First-principles data

[G₀W₀@r2SCAN] monoclinic KLiSi2O5 [P21]: calculated difference between the direct and fundamental G0W0 band gaps without excitonic effects = 0.09 eV
[r2SCAN+U] monoclinic Sr2CoRuO6 [C2/m]: calculated Eg (direct) = 0.71 eV
[r2SCAN+rVV10] ZnVAs2S6 [C2]: heat of formation = -0.44 eV/atom
[r2SCAN] FeGa [R-3m]: shear modulus = 53 GPa, E-modulus = 140 GPa
[r2SCAN] monoclinic ordered CuAlSe0.5S1.5 [C2], (110) slab: surface energy σ = 0.57 J m-2
[r2SCAN] cubic Ca6VO8 [Fm-3m] (remark: the magnetic order is undecided): maximum magnetic moment on an individual atom = 0.79 Bohr magnetons, volume magnetization μ0M = 0.00 T, energy advantage of parallel spin alignment over the best alternative arrangement = -1 meV per magnetic atom
[r2SCAN] tetragonal ErCo2B2 [I4/mmm], (001) slab, without spin polarization: surface energy σ = 2.11 J m-2
[r2SCAN] SrSi3 [I4/mmm]: heat of formation = -0.16 eV/atom
[HSE06] trigonal Ca2SBr2 [P-3m1]: calculated E_gap = 4.65 eV
[r2SCAN] orthorhombic Ti4Tc3Pt [Pmmm], (112) slab: work function = 4.47 eV
[r2SCAN+U] orthorhombic MnVO4 [Imma]: net magnetic moment μ = 0.00 Bohr magnetons per atom
[optB86b-vdW] triclinic TeSe [P1]: calculated E_gap = 0.19 eV [expt.: Se0.5Te0.5 (alloy, P3121): optical gap = 0.75 eV (approximate, nominal composition, optical absorption)]
[r2SCAN] triclinic CaGd4O7 [P-1]: bulk elastic modulus = 132 GPa
[r2SCAN+rVV10] orthorhombic AgMg2InSe4 [Pmn21]: calculated E_gap = 1.73 eV
[r2SCAN] Rb2AlH4F [P4/mmm]: average volume per atom = 17.7 Å^3/atom
[r2SCAN] Mn2NiPtSb2 [R3m], (01-15) surface: surface energy σ = 1.19 J m-2